First-principles data

α-cristobalite SiO₂(101) with a single-silanol density of 4.9 nm⁻², band of the Hf-O stretch of O bonded to Hf and Y (one mode per cell) at the reacting site after the step Y-O-H* + HfCl4 → Y-O-HfCl3* + HCl (earlier: YCp3 binds at O-H and loses Cp as CpH, then H2O replaces the grafted group's Cp with OH, releasing CpH (twice)), 1.6 nm² cell
functional: PBEsol
remark: not checked against measurements; another conformer than in r2SCAN+rVV10; one OH had gained or lost an atom beforehand, which the equation doesn't show; the product may have lower forms
surface-normal component of the infrared intensity per cell: 71 km/mol

Zn interstitial in a-TiB₂, relaxed from the largest voids, mean over sites
functional: r2SCAN
remark: a learned potential made the glass
Zn Bader charge at the local minimum: 0.27 e
Bader volume of Zn at its equilibrium site: 12.1 Å³
atomic magnetic moment of Zn at a local energy minimum: 0 μ_B
distance from Zn to its nearest neighbor at rest: 2.10 Å

SiH3CH3 adsorbed on Co/Si-terminated CoSi(100) precovered with 1.3 iPr-amd per nm², 1.56 nm² cell, iPr-amd: N,N'-diisopropylacetamidinate
functional: optB88-vdW//rev-vdW-DF2
remark: the same calculation in rev-vdW-DF2 missed its lab check on clean surfaces; it may split as it lands
adsorption energy (negative values indicate binding): -1.07 eV

amorphous In-Ga-O with In:Ga = 1:2, O atom (bonded to 1 In and 2 Ga; 3.09 Å from the defect) at an O vacancy (charge +2; the missing O was bonded to 2 In and 1 Ga; nearest metals In at 1.6 Å, Ga at 2.6 Å, In at 2.6 Å, Ga at 3.1 Å and Ga at 3.6 Å)
functional: r2SCAN
remark: not checked against measurements; a learned potential made the glass; includes a lasting rearrangement of the glass; without the cell's charged background, about 0.2 eV higher per unit of positive charge; with the core hole its sign may differ
initial-state contribution to the O 1s binding energy shift from the average over O atoms in the defect-free film: 0.19 eV
initial-state ΔBE(O 1s) vs. the same atom without the defect: 0.49 eV

near-interfacial Si_i defect in a SiO₂/Si₃N₄ stack, 6.6 Å into the amorphous Si3N4 from interface 2, bonded to 4 N at charge +4, bonded to 1 H + 2 N + 1 Si at charge -2
functional: HSE06
remark: one site in one model; its rebonding leaves an atom further out short of a bond; the defect moves or rebonds away from this site
intrinsic atomic orbital (IAO) partial charge of Si in charge state +1: 1.51 e
Hirshfeld spin on the main spin-bearing atom, Si, q = +1: 0.57 μ_B

zinc-blende ZnSe in F-43m, Cu on Zn's site, in its lowest form at each charge
functional: r2SCAN
remark: not checked against measurements
isotropic elastic dipole in charge state -1 with the Fermi level at the VBM (positive for lattice expansion): -2.2 eV

CH₃(ads) on (Al,Sc)-terminated Al₃Sc(111) (Sc precoverage = 10.3 atoms/nm²), 1.16 nm² cell
functional: rev-vdW-DF2
net Bader charge of the adsorbate: -0.81 e
ΔWF on adsorption: -0.14 eV
highest harmonic vibrational frequency of the adsorbate: 2800 cm^-1

MgZn₃Se₄ in P4̄3m, No. 215, carbon atom occupying a magnesium lattice site, an ordered alloy
functional: DD-RSH-CAM
distance between C and its nearest neighbor Se in the -2 charge state: 1.78 Å
off-center distance of the C dopant, charge state -2: 2.98 Å